First-principles data

Calculations on substitutional Sc at the Si site 2.5 Å below the Ni/Si-terminated NiSi(111) surface (shortest axis b, longest axis c) with rev-vdW-DF2 yield a signed vertical distance of Sc above the clean slab's top atoms of -2.08 Å, a distance of Sc from the ideal lattice position of 0.46 Å, a minimum Sc–Ni interatomic distance of 2.40 Å, a minimum Sc–Si interatomic distance of 2.81 Å, a Bader effective charge of Sc of 1.43 e and a maximum host-atom displacement Δr_max of 0.62 Å.
Calculations on a single Sc-for-Si substitution in the terminating Si plane of CoSi2(111) with rev-vdW-DF2 yield a signed vertical distance of Sc above the clean slab's top atoms of 0.43 Å, a distance of Sc from the ideal lattice position of 0.43 Å, a minimum Sc–Co interatomic distance of 2.50 Å, a minimum Sc–Si interatomic distance of 2.86 Å, a Bader effective charge of Sc of 1.33 e and a maximum host-atom displacement Δr_max of 0.05 Å.